Computed values

Task: estimate the r2SCAN+U result for NiAlB2O6 [P-1].
Answer: net magnetic moment 0.0 μB/atom